Compound & Space group & Case & Functional & Result \\
\hline
FrLiZnPo$_{2}$ (100) surface & I$\bar{4}$m2 & 6.8 Å film & r2SCAN+D3(BJ)-ATM & EA 2.97 eV \\
Ca$_{2}$CdO$_{3}$ (001) surface & Immm & 5.0 Å film & hybrid DFT (HSE06) & surface energy σ 1.67 J/m² \\
Cd4Zn6TeS3Se6 & Pm & - & DFT-PBEsol & density 5.293 g/cc; mean distance to the closest neighbouring atom 2.435 Å; lattice parameter a 7.059 Å; length of lattice vector b 4.088 Å; c 16.90 Å; conventional unit cell angle β 97.89 ° \\
YSb$_{7}$ & Pm & far pair & PET-MAD-S 1.6 (machine-learned potential) & pairwise interaction energy ΔE$_{int}$ (positive = repulsive) -0.162 eV \\
WNi$_{2}$ & P6/mmm & - & hybrid DFT (HSE06) & density of states within about 0.4 eV of the Fermi energy 0.608 states/eV per atom \\
V$_{5}$Se$_{4}$ & I4/m & platinum replacing vanadium (Pt$_{V}$) (12-fold site), 1 in 15 & OFR2 & density of states within about 0.4 eV of the Fermi energy 0.745 states/eV per atom \\
Sc$_{2}$Ge$_{2}$Se$_{5}$ (010) surface & Cm & 10.9 Å film & DFT (r2SCAN) & EA 3.58 eV \\
CdZn$_{3}$STe$_{3}$ & Cm & - & DFT-PBEsol & reciprocal of the direction-averaged inverse hole effective mass 0.191 m₀ \\